Within PBEsol, the Si adatom on Si-terminated C11b MoSi2(101) (ideal cut, lowest-energy termination) (remark: not checked against measurements; this ideal face wouldn't be stable in equilibrium; may not be converged with the cell's size) is found to have an effective formation energy, measured from the perfectly stoichiometric bulk crystal at 300 °C of -0.51 eV.